Calculations on Nb2 Ru3 Y1 (P4/mmm) with GGA-PBEsol yield a heat of formation of -0.27 eV atom⁻¹.